Simulation summary

According to binary-encounter-Bethe (BEB) theory on G0W0 levels//ωB97X-D3(BJ), gaseous NH2OH (name: hydroxylamine) (remark: not checked against measurements) has an electron collisional ionisation rate coefficient in a Maxwellian plasma with kT_e = 2 eV of 7.8e-17 m³/s, an electron collisional ionisation rate coefficient in a Maxwellian plasma with kT_e = 3 eV of 7.1e-16 m³/s, an electron collisional ionisation rate coefficient in a Maxwellian plasma with kT_e = 5 eV of 5e-15 m³/s and an electron collisional ionisation rate coefficient in a Maxwellian plasma with kT_e = 10 eV of 2.9e-14 m³/s.
According to binary-encounter-Bethe (BEB) theory on G0W0 levels//ωB97X-D3(BJ), gaseous AlCl(OH2) (name: aquachloroaluminium) (remark: not checked against measurements) has an electron collisional ionisation rate coefficient in a Maxwellian plasma with kT_e = 2 eV of 6.6e-16 m³/s, an electron collisional ionisation rate coefficient in a Maxwellian plasma with kT_e = 3 eV of 4e-15 m³/s, an electron collisional ionisation rate coefficient in a Maxwellian plasma with kT_e = 5 eV of 2e-14 m³/s and an electron collisional ionisation rate coefficient in a Maxwellian plasma with kT_e = 10 eV of 8.6e-14 m³/s.
According to binary-encounter-Bethe (BEB) theory on Hartree-Fock orbitals with an ωB97M-V threshold, gaseous VEt3(OH) (name: triethyl(hydroxo)vanadium) (remark: not checked against measurements) has an electron collisional ionisation rate coefficient in a Maxwellian plasma with kT_e = 2 eV of 5.3e-16 m³/s, an electron collisional ionisation rate coefficient in a Maxwellian plasma with kT_e = 3 eV of 4e-15 m³/s, an electron collisional ionisation rate coefficient in a Maxwellian plasma with kT_e = 5 eV of 2.6e-14 m³/s and an electron collisional ionisation rate coefficient in a Maxwellian plasma with kT_e = 10 eV of 1.4e-13 m³/s.
At the binary-encounter-Bethe (BEB) theory on G0W0 levels//ωB97X-D3(BJ) level, gaseous RuO3 (name: ruthenium trioxide) (remark: not checked against measurements) shows an electron collisional ionisation rate coefficient in a Maxwellian plasma with kT_e = 2 eV of 9.7e-17 m³/s, an electron collisional ionisation rate coefficient in a Maxwellian plasma with kT_e = 3 eV of 1e-15 m³/s, an electron collisional ionisation rate coefficient in a Maxwellian plasma with kT_e = 5 eV of 8.1e-15 m³/s and an electron collisional ionisation rate coefficient in a Maxwellian plasma with kT_e = 10 eV of 4.9e-14 m³/s.
At the binary-encounter-Bethe (BEB) theory on G0W0 levels//ωB97X-D3(BJ) level, gaseous Ag(CNMe) (name: (methyl isocyanide)silver) (remark: not checked against measurements) shows an electron collisional ionisation rate coefficient in a Maxwellian plasma with kT_e = 2 eV of 2.3e-15 m³/s, an electron collisional ionisation rate coefficient in a Maxwellian plasma with kT_e = 3 eV of 8.8e-15 m³/s, an electron collisional ionisation rate coefficient in a Maxwellian plasma with kT_e = 5 eV of 3.2e-14 m³/s and an electron collisional ionisation rate coefficient in a Maxwellian plasma with kT_e = 10 eV of 1.2e-13 m³/s.
At the binary-encounter-Bethe (BEB) theory on G0W0 levels//ωB97X-D3(BJ) level, gaseous c-C4H7F (name: fluorocyclobutane) (remark: not checked against measurements) shows an electron collisional ionisation rate coefficient in a Maxwellian plasma with kT_e = 2 eV of 1.2e-16 m³/s, an electron collisional ionisation rate coefficient in a Maxwellian plasma with kT_e = 3 eV of 1.4e-15 m³/s, an electron collisional ionisation rate coefficient in a Maxwellian plasma with kT_e = 5 eV of 1.1e-14 m³/s and an electron collisional ionisation rate coefficient in a Maxwellian plasma with kT_e = 10 eV of 6.7e-14 m³/s.
According to binary-encounter-Bethe (BEB) theory on G0W0 levels//ωB97X-D3(BJ), gaseous HfCl4(PMe3) (name: tetrachloro(trimethylphosphine)hafnium) (remark: not checked against measurements) has an electron collisional ionisation rate coefficient in a Maxwellian plasma with kT_e = 2 eV of 6.4e-16 m³/s, an electron collisional ionisation rate coefficient in a Maxwellian plasma with kT_e = 3 eV of 6e-15 m³/s, an electron collisional ionisation rate coefficient in a Maxwellian plasma with kT_e = 5 eV of 4.2e-14 m³/s and an electron collisional ionisation rate coefficient in a Maxwellian plasma with kT_e = 10 eV of 2.2e-13 m³/s.
According to binary-encounter-Bethe (BEB) theory on G0W0 levels//ωB97X-D3(BJ), gaseous SiHMe(OEt) (name: ethoxohydrido(methyl)silicon) (remark: not checked against measurements) has an electron collisional ionisation rate coefficient in a Maxwellian plasma with kT_e = 2 eV of 4.7e-16 m³/s, an electron collisional ionisation rate coefficient in a Maxwellian plasma with kT_e = 3 eV of 3.3e-15 m³/s, an electron collisional ionisation rate coefficient in a Maxwellian plasma with kT_e = 5 eV of 2e-14 m³/s and an electron collisional ionisation rate coefficient in a Maxwellian plasma with kT_e = 10 eV of 1e-13 m³/s.
According to binary-encounter-Bethe (BEB) theory on G0W0 levels//ωB97X-D3(BJ), gaseous WCl3(NH2) (name: amidotrichlorotungsten) (remark: not checked against measurements) has an electron collisional ionisation rate coefficient in a Maxwellian plasma with kT_e = 2 eV of 6.4e-16 m³/s, an electron collisional ionisation rate coefficient in a Maxwellian plasma with kT_e = 3 eV of 4.7e-15 m³/s, an electron collisional ionisation rate coefficient in a Maxwellian plasma with kT_e = 5 eV of 2.8e-14 m³/s and an electron collisional ionisation rate coefficient in a Maxwellian plasma with kT_e = 10 eV of 1.4e-13 m³/s.
At the binary-encounter-Bethe (BEB) theory on G0W0 levels//ωB97X-D3(BJ) level, gaseous NiF(iPr-amd) (name: (N,N'-diisopropylacetamidinato)fluoronickel) (remark: not checked against measurements) shows an electron collisional ionisation rate coefficient in a Maxwellian plasma with kT_e = 2 eV of 6.1e-16 m³/s, an electron collisional ionisation rate coefficient in a Maxwellian plasma with kT_e = 3 eV of 4.9e-15 m³/s, an electron collisional ionisation rate coefficient in a Maxwellian plasma with kT_e = 5 eV of 3.3e-14 m³/s and an electron collisional ionisation rate coefficient in a Maxwellian plasma with kT_e = 10 eV of 1.8e-13 m³/s.
According to binary-encounter-Bethe (BEB) theory on G0W0 levels//ωB97X-D3(BJ), gaseous ZrCp(NH2)2 (name: diamido(cyclopentadienyl)zirconium) (remark: not checked against measurements) has an electron collisional ionisation rate coefficient in a Maxwellian plasma with kT_e = 2 eV of 2.3e-15 m³/s, an electron collisional ionisation rate coefficient in a Maxwellian plasma with kT_e = 3 eV of 1.1e-14 m³/s, an electron collisional ionisation rate coefficient in a Maxwellian plasma with kT_e = 5 eV of 4.8e-14 m³/s and an electron collisional ionisation rate coefficient in a Maxwellian plasma with kT_e = 10 eV of 2e-13 m³/s.
According to binary-encounter-Bethe (BEB) theory on G0W0 levels//ωB97X-D3(BJ), gaseous IrCp(NMe3) (name: (cyclopentadienyl)(trimethylamine)iridium) (remark: not checked against measurements) has an electron collisional ionisation rate coefficient in a Maxwellian plasma with kT_e = 2 eV of 4.8e-15 m³/s, an electron collisional ionisation rate coefficient in a Maxwellian plasma with kT_e = 3 eV of 2e-14 m³/s, an electron collisional ionisation rate coefficient in a Maxwellian plasma with kT_e = 5 eV of 8.2e-14 m³/s and an electron collisional ionisation rate coefficient in a Maxwellian plasma with kT_e = 10 eV of 3.1e-13 m³/s.
At the binary-encounter-Bethe (BEB) theory on G0W0 levels//ωB97X-D3(BJ) level, gaseous GeMeBr2 (name: dibromo(methyl)germanium) (remark: not checked against measurements) shows an electron collisional ionisation rate coefficient in a Maxwellian plasma with kT_e = 2 eV of 5.8e-16 m³/s, an electron collisional ionisation rate coefficient in a Maxwellian plasma with kT_e = 3 eV of 4.5e-15 m³/s, an electron collisional ionisation rate coefficient in a Maxwellian plasma with kT_e = 5 eV of 2.7e-14 m³/s and an electron collisional ionisation rate coefficient in a Maxwellian plasma with kT_e = 10 eV of 1.3e-13 m³/s.
According to binary-encounter-Bethe (BEB) theory on G0W0 levels//ωB97X-D3(BJ), gaseous SnMe(OH)3 (name: trihydroxo(methyl)tin) (remark: not checked against measurements) has an electron collisional ionisation rate coefficient in a Maxwellian plasma with kT_e = 2 eV of 1.7e-16 m³/s, an electron collisional ionisation rate coefficient in a Maxwellian plasma with kT_e = 3 eV of 1.7e-15 m³/s, an electron collisional ionisation rate coefficient in a Maxwellian plasma with kT_e = 5 eV of 1.3e-14 m³/s and an electron collisional ionisation rate coefficient in a Maxwellian plasma with kT_e = 10 eV of 7.8e-14 m³/s.
According to binary-encounter-Bethe (BEB) theory on G0W0 levels//ωB97X-D3(BJ), gaseous FeCp (name: (cyclopentadienyl)iron) (remark: not checked against measurements; a ground state's spin is unsure) has an electron collisional ionisation rate coefficient in a Maxwellian plasma with kT_e = 2 eV of 1.2e-15 m³/s, an electron collisional ionisation rate coefficient in a Maxwellian plasma with kT_e = 3 eV of 6.4e-15 m³/s, an electron collisional ionisation rate coefficient in a Maxwellian plasma with kT_e = 5 eV of 3e-14 m³/s and an electron collisional ionisation rate coefficient in a Maxwellian plasma with kT_e = 10 eV of 1.2e-13 m³/s.
At the binary-encounter-Bethe (BEB) theory on G0W0 levels//ωB97X-D3(BJ) level, gaseous TiCl(OH)3 (name: chlorotrihydroxotitanium) (remark: not checked against measurements) shows an electron collisional ionisation rate coefficient in a Maxwellian plasma with kT_e = 2 eV of 2.1e-16 m³/s, an electron collisional ionisation rate coefficient in a Maxwellian plasma with kT_e = 3 eV of 2.1e-15 m³/s, an electron collisional ionisation rate coefficient in a Maxwellian plasma with kT_e = 5 eV of 1.5e-14 m³/s and an electron collisional ionisation rate coefficient in a Maxwellian plasma with kT_e = 10 eV of 8.4e-14 m³/s.
According to binary-encounter-Bethe (BEB) theory on G0W0 levels//ωB97X-D3(BJ), gaseous WBr3 (name: tungsten tribromide) (remark: not checked against measurements) has an electron collisional ionisation rate coefficient in a Maxwellian plasma with kT_e = 2 eV of 7.8e-16 m³/s, an electron collisional ionisation rate coefficient in a Maxwellian plasma with kT_e = 3 eV of 5.7e-15 m³/s, an electron collisional ionisation rate coefficient in a Maxwellian plasma with kT_e = 5 eV of 3.3e-14 m³/s and an electron collisional ionisation rate coefficient in a Maxwellian plasma with kT_e = 10 eV of 1.5e-13 m³/s.
According to binary-encounter-Bethe (BEB) theory on G0W0 levels//ωB97X-D3(BJ), gaseous NiCl2(NH3) (name: amminedichloronickel) (remark: not checked against measurements) has an electron collisional ionisation rate coefficient in a Maxwellian plasma with kT_e = 2 eV of 3e-16 m³/s, an electron collisional ionisation rate coefficient in a Maxwellian plasma with kT_e = 3 eV of 2.6e-15 m³/s, an electron collisional ionisation rate coefficient in a Maxwellian plasma with kT_e = 5 eV of 1.7e-14 m³/s and an electron collisional ionisation rate coefficient in a Maxwellian plasma with kT_e = 10 eV of 9e-14 m³/s.
At the binary-encounter-Bethe (BEB) theory on G0W0 levels//ωB97X-D3(BJ) level, gaseous AlH2(OiPr) (name: dihydrido(isopropoxo)aluminium) (remark: not checked against measurements) shows an electron collisional ionisation rate coefficient in a Maxwellian plasma with kT_e = 2 eV of 2.4e-16 m³/s, an electron collisional ionisation rate coefficient in a Maxwellian plasma with kT_e = 3 eV of 2.3e-15 m³/s, an electron collisional ionisation rate coefficient in a Maxwellian plasma with kT_e = 5 eV of 1.7e-14 m³/s and an electron collisional ionisation rate coefficient in a Maxwellian plasma with kT_e = 10 eV of 9.5e-14 m³/s.
At the binary-encounter-Bethe (BEB) theory on G0W0 levels//ωB97X-D3(BJ) level, gaseous RhO2 (name: rhodium dioxide) (remark: not checked against measurements) shows an electron collisional ionisation rate coefficient in a Maxwellian plasma with kT_e = 2 eV of 1.3e-16 m³/s, an electron collisional ionisation rate coefficient in a Maxwellian plasma with kT_e = 3 eV of 1.2e-15 m³/s, an electron collisional ionisation rate coefficient in a Maxwellian plasma with kT_e = 5 eV of 9e-15 m³/s and an electron collisional ionisation rate coefficient in a Maxwellian plasma with kT_e = 10 eV of 5e-14 m³/s.
According to binary-encounter-Bethe (BEB) theory on Hartree-Fock orbitals with an ωB97M-V threshold, gaseous GeMe3(OAc) (name: (acetato)trimethylgermane) (remark: not checked against measurements) has an electron collisional ionisation rate coefficient in a Maxwellian plasma with kT_e = 2 eV of 2.5e-16 m³/s, an electron collisional ionisation rate coefficient in a Maxwellian plasma with kT_e = 3 eV of 2.4e-15 m³/s and an electron collisional ionisation rate coefficient in a Maxwellian plasma with kT_e = 5 eV of 1.9e-14 m³/s.
At the binary-encounter-Bethe (BEB) theory on Hartree-Fock orbitals with an ωB97M-V threshold level, gaseous TaOCl3 (name: trichlorooxotantalum) (remark: not checked against measurements) shows an electron collisional ionisation rate coefficient in a Maxwellian plasma with kT_e = 2 eV of 1.3e-16 m³/s and an electron collisional ionisation rate coefficient in a Maxwellian plasma with kT_e = 3 eV of 1.5e-15 m³/s.
According to binary-encounter-Bethe (BEB) theory on G0W0 levels//ωB97X-D3(BJ), gaseous Ta(NtBu)(OH)2 (name: (tert-butylimido)dihydroxotantalum) (remark: not checked against measurements) has an electron collisional ionisation rate coefficient in a Maxwellian plasma with kT_e = 2 eV of 9.4e-16 m³/s, an electron collisional ionisation rate coefficient in a Maxwellian plasma with kT_e = 3 eV of 6.2e-15 m³/s, an electron collisional ionisation rate coefficient in a Maxwellian plasma with kT_e = 5 eV of 3.6e-14 m³/s and an electron collisional ionisation rate coefficient in a Maxwellian plasma with kT_e = 10 eV of 1.7e-13 m³/s.
At the binary-encounter-Bethe (BEB) theory on G0W0 levels//ωB97X-D3(BJ) level, gaseous AlH(iBu) (name: hydrido(isobutyl)aluminium) (remark: not checked against measurements) shows an electron collisional ionisation rate coefficient in a Maxwellian plasma with kT_e = 2 eV of 8e-16 m³/s, an electron collisional ionisation rate coefficient in a Maxwellian plasma with kT_e = 3 eV of 4.9e-15 m³/s, an electron collisional ionisation rate coefficient in a Maxwellian plasma with kT_e = 5 eV of 2.7e-14 m³/s and an electron collisional ionisation rate coefficient in a Maxwellian plasma with kT_e = 10 eV of 1.3e-13 m³/s.